1. TiReS2Se2 [P-6m2], -1.5% biaxial strain in the (0001) plane: PBE+D3(BJ) strain normal to the (0001) plane 0.465 %
2. GeBiGa3Te7 [P3m1], +0.75% biaxial strain in the (0001) plane: r²SCAN+rVV10 strain normal to the (0001) plane -0.714 %
3. MoS4W [P-3m1], ε_biax = -1% in the (0001) plane: PBE+D3(BJ) strain normal to the (0001) plane 0.342 %
4. Ga4Se3Te [P3m1], ε_biax = -0.5% in the (0001) plane: PBE+D3(BJ) strain normal to the (0001) plane 0.332 %
5. NaNbS2 [P63/mmc], ε_biax = -2.25% in the (0001) plane: PBE strain normal to the (0001) plane 1.382 %
6. MgS [P63mc], ε_biax = +1.5% in the (0001) plane: PBEsol strain normal to the (0001) plane -1.333 %
7. O3SnZn [R32], ε_biax = +1.2% in the (0001) plane: PBE strain normal to the (0001) plane -0.962 %
8. MgSc7 [P-6m2], -2.4% biaxial strain in the (0001) plane: LDA strain normal to the (0001) plane 1.790 %
9. S6Sn2V [P-3m1], ε_biax = +2% in the (0001) plane: PBE+D3(BJ) strain normal to the (0001) plane -2.071 %
10. InO3Sc [P63/mmc], ε_biax = -0.5% in the (0001) plane: PBEsol strain normal to the (0001) plane 0.367 %
11. TaWS4 [P-6m2], +3% biaxial strain in the (0001) plane: PBE+D3(BJ) strain normal to the (0001) plane -0.645 %
12. AlGa2N3 [P3m1], ε_biax = +1% in the (0001) plane: PBEsol strain normal to the (0001) plane -0.412 %
13. Si2GeSn [P3m1], -3% biaxial strain in the (0001) plane: r2SCAN strain normal to the (0001) plane 2.071 %
14. Ca3Ge5Si [R3], ε_biax = -1.6% in the (0001) plane: PBE strain normal to the (0001) plane 1.375 %
15. rhombohedral NdOF [R-3m], -3% biaxial strain in the (0001) plane: PBEsol strain normal to the (0001) plane 3.110 %
16. CdZn4S5 [R3m], +2.4% biaxial strain in the (0001) plane: PBEsol strain normal to the (0001) plane -1.585 %
17. As2GaIn [P3m1], ε_biax = -1% in the (0001) plane: PBE strain normal to the (0001) plane 0.443 %
18. CNNbZr [R3m], ε_biax = +2% in the (0001) plane: PBEsol strain normal to the (0001) plane -1.474 %
19. Mn3Fe3Sn2 [P-6m2], +1% biaxial strain in the (0001) plane: PBEsol strain normal to the (0001) plane -0.649 %
20. pyrargyrite (Ag3S3Sb), ε_biax = -0.8% in the (0001) plane: PBEsol strain normal to the (0001) plane 1.403 %
21. Cd2Ga3InO8 [R-3m], ε_biax = +2.4% in the (0001) plane: PBEsol strain normal to the (0001) plane -1.779 %
22. Li2MoO4Zr [P-6m2], ε_biax = +3% in the (0001) plane: PBEsol (remark: doubtful) strain normal to the (0001) plane -1.421 %
23. AlN2Nb [P-3m1], ε_biax = -1.2% in the (0001) plane: PBE strain normal to the (0001) plane 0.363 %
24. Co3Ir [P-6m2], ε_biax = -2% in the (0001) plane: PBEsol strain normal to the (0001) plane 1.263 %